DFT results

decomposition of adsorbed CH3NCH2 to adsorbed CH3N and adsorbed CH2 on Co/Si-terminated CoSi2(110) by rev-vdW-DF2 → length of the breaking C-N bond in the transition state 2.11 Å, imaginary frequency of the transition state (magnitude, rigid slab) 318 cm⁻¹, net charge on the adsorbate at the saddle point (Bader partitioning) -1.53 e, ZPE difference between transition state and initial state -0.08 eV